{"compound": "NdTe2Se", "space_group": "Cmcm", "method": "r2SCAN+rVV10", "colour CIELAB (L*)": 79, "colour CIELAB (a*)": 10, "colour CIELAB (b*)": 20, "colour CIELAB (C*)": 22}
{"compound": "Ti6ZnSe2", "space_group": "P-62m", "method": "r2SCAN meta-GGA", "colour CIELAB (L*)": 78, "colour CIELAB (a*)": 2, "colour CIELAB (b*)": 3, "colour CIELAB (C*)": 4}
{"compound": "Y2Pd4ZnSn3", "space_group": "P-4m2", "method": "r2SCAN meta-GGA", "colour CIELAB (L*)": 74, "colour CIELAB (a*)": 6, "colour CIELAB (b*)": 9, "colour CIELAB (C*)": 11}
{"compound": "CuAuAl2", "space_group": "Pmm2", "method": "r2SCAN meta-GGA", "colour CIELAB (L*)": 87, "colour CIELAB (a*)": 0.00, "colour CIELAB (b*)": 2, "colour CIELAB (C*)": 2}
{"compound": "YbFe2Si2", "space_group": "I4/mmm", "method": "r2SCAN meta-GGA", "colour CIELAB (L*)": 74, "colour CIELAB (a*)": 2, "colour CIELAB (b*)": 9, "colour CIELAB (C*)": 9}
{"compound": "Nb2VRh9", "space_group": "P4/mmm", "method": "r2SCAN meta-GGA", "colour CIELAB (L*)": 86, "colour CIELAB (a*)": -1, "colour CIELAB (b*)": -1, "colour CIELAB (C*)": 2}
{"compound": "Ti6Be23", "space_group": "Fm-3m", "method": "r2SCAN meta-GGA", "colour CIELAB (L*)": 78, "colour CIELAB (a*)": 1, "colour CIELAB (b*)": -2, "colour CIELAB (C*)": 2}
{"compound": "TiAs2", "space_group": "Pnma", "method": "r2SCAN meta-GGA", "colour CIELAB (L*)": 79, "colour CIELAB (a*)": 0.00, "colour CIELAB (b*)": -1, "colour CIELAB (C*)": 1}
{"compound": "Sr3Pd4Sn4", "space_group": "C2/m", "method": "r2SCAN meta-GGA", "colour CIELAB (L*)": 78, "colour CIELAB (a*)": 2, "colour CIELAB (b*)": 8, "colour CIELAB (C*)": 8}
{"compound": "LaAu6Al4", "space_group": "P-6m2", "method": "r2SCAN meta-GGA", "colour CIELAB (L*)": 82, "colour CIELAB (a*)": 2, "colour CIELAB (b*)": 5, "colour CIELAB (C*)": 5}
{"compound": "Sc4Ru2Sn5", "space_group": "P2/m", "method": "r2SCAN meta-GGA", "colour CIELAB (L*)": 79, "colour CIELAB (a*)": 1, "colour CIELAB (b*)": 1, "colour CIELAB (C*)": 2}
{"compound": "Pd6Cu5Sn", "space_group": "Cmmm", "method": "r2SCAN meta-GGA", "colour CIELAB (L*)": 82, "colour CIELAB (a*)": 1, "colour CIELAB (b*)": 7, "colour CIELAB (C*)": 7}
{"compound": "Sc2TiSnC", "space_group": "P4/mmm", "method": "r2SCAN meta-GGA", "colour CIELAB (L*)": 73, "colour CIELAB (a*)": 2, "colour CIELAB (b*)": -2, "colour CIELAB (C*)": 2}
{"compound": "Rh5Si2B", "space_group": "Pbam", "method": "r2SCAN meta-GGA", "colour CIELAB (L*)": 78, "colour CIELAB (a*)": 2, "colour CIELAB (b*)": 5, "colour CIELAB (C*)": 6}
{"compound": "Ca3YSc3Te8", "space_group": "R-3m", "method": "r2SCAN+rVV10", "colour CIELAB (L*)": 62, "colour CIELAB (a*)": -9, "colour CIELAB (b*)": 5, "colour CIELAB (C*)": 10}
{"compound": "Ba3Zn2Si4", "space_group": "C2/m", "method": "r2SCAN meta-GGA", "colour CIELAB (L*)": 69, "colour CIELAB (a*)": -1, "colour CIELAB (b*)": -1, "colour CIELAB (C*)": 1}
{"compound": "V4WFe5", "space_group": "P4/mmm", "method": "r2SCAN meta-GGA", "colour CIELAB (L*)": 75, "colour CIELAB (a*)": 3, "colour CIELAB (b*)": -3, "colour CIELAB (C*)": 4}
{"compound": "LaAu2As2", "space_group": "Cmcm", "method": "r2SCAN meta-GGA", "colour CIELAB (L*)": 76, "colour CIELAB (a*)": 3, "colour CIELAB (b*)": 1, "colour CIELAB (C*)": 3}
{"compound": "Mg6In5Ga", "space_group": "Cmmm", "method": "r2SCAN meta-GGA", "colour CIELAB (L*)": 93, "colour CIELAB (a*)": -3, "colour CIELAB (b*)": 0.00, "colour CIELAB (C*)": 3}
{"compound": "NbFe4Al", "space_group": "F-43m", "method": "r2SCAN meta-GGA", "colour CIELAB (L*)": 80, "colour CIELAB (a*)": -2, "colour CIELAB (b*)": 1, "colour CIELAB (C*)": 3}
{"compound": "VNi12Ge3", "space_group": "P4/mmm", "method": "r2SCAN meta-GGA", "colour CIELAB (L*)": 86, "colour CIELAB (a*)": -1, "colour CIELAB (b*)": 6, "colour CIELAB (C*)": 6}
{"compound": "CaPdZn3", "space_group": "Cmcm", "method": "r2SCAN meta-GGA", "colour CIELAB (L*)": 87, "colour CIELAB (a*)": -1, "colour CIELAB (b*)": 11, "colour CIELAB (C*)": 11}
{"compound": "HfCuGa", "space_group": "P63/mmc", "method": "r2SCAN meta-GGA", "colour CIELAB (L*)": 72, "colour CIELAB (a*)": 5, "colour CIELAB (b*)": 7, "colour CIELAB (C*)": 8}
{"compound": "Sc4NS2", "space_group": "Cmmm", "method": "r2SCAN meta-GGA", "colour CIELAB (L*)": 71, "colour CIELAB (a*)": 3, "colour CIELAB (b*)": 6, "colour CIELAB (C*)": 6}
{"compound": "LaAg3Ga2", "space_group": "C2/m", "method": "r2SCAN meta-GGA", "colour CIELAB (L*)": 81, "colour CIELAB (a*)": -3, "colour CIELAB (b*)": 9, "colour CIELAB (C*)": 10}
{"compound": "W4Mo4Cr", "space_group": "Fmmm", "method": "r2SCAN meta-GGA", "colour CIELAB (L*)": 81, "colour CIELAB (a*)": -1, "colour CIELAB (b*)": 0.00, "colour CIELAB (C*)": 1}
{"compound": "Ba2CaPt7Al2", "space_group": "R-3m", "method": "r2SCAN meta-GGA", "colour CIELAB (L*)": 79, "colour CIELAB (a*)": -2, "colour CIELAB (b*)": 4, "colour CIELAB (C*)": 5}
{"compound": "Ba2Au4SnSb3", "space_group": "P-4m2", "method": "r2SCAN+rVV10", "colour CIELAB (L*)": 76, "colour CIELAB (a*)": -2, "colour CIELAB (b*)": 0.00, "colour CIELAB (C*)": 2}
{"compound": "LaY2MgAu4", "space_group": "R-3m", "method": "r2SCAN meta-GGA", "colour CIELAB (L*)": 83, "colour CIELAB (a*)": 0.00, "colour CIELAB (b*)": 17, "colour CIELAB (C*)": 17}
{"compound": "W2Rh2Pt", "space_group": "C2/c", "method": "r2SCAN meta-GGA", "colour CIELAB (L*)": 82, "colour CIELAB (a*)": 0.00, "colour CIELAB (b*)": 0.00, "colour CIELAB (C*)": 0.00}
{"compound": "CaMg4In15", "space_group": "P4/mmm", "method": "r2SCAN meta-GGA", "colour CIELAB (L*)": 95, "colour CIELAB (a*)": 0.00, "colour CIELAB (b*)": 1, "colour CIELAB (C*)": 1}
{"compound": "Ba2Zn4GaAl3", "space_group": "P-4m2", "method": "r2SCAN meta-GGA", "colour CIELAB (L*)": 78, "colour CIELAB (a*)": 3, "colour CIELAB (b*)": -1, "colour CIELAB (C*)": 3}